When InAlO$_{3}$ [R$\bar{3}$c] is calculated with mBJ, the harmonic mean of the directional hole effective masses is 4.149 m_e. We ran DFT-LDA on high-temperature clinoenstatite (magnesium metasilicate) and found that its D$_{calc}$ is 3.176 g cm⁻³, its ⟨d$_{NN}$⟩ is 1.693 angstrom, its cell length a is 10.00 angstrom, its unit cell dimension b is 8.616 angstrom, its length of lattice vector c is 5.270 angstrom and its angle β between the conventional lattice vectors a and c is 112.4 °. When MgSiO3 (enstatite, Pbca) is measured, the density is 3190 kg/m³. When Ge$_{2}$Sc$_{2}$Te$_{5}$ [P$\bar{3}$m1] is calculated with DFT-LDA, the mean atomic volume is 27.1 Å³ per atom. When C1b MnPtSn is calculated with GGA-PBEsol, the magnetic moment is 1.24 μB per atom. When it is measured, the saturation moment per atom is 1.17 μB (ground state).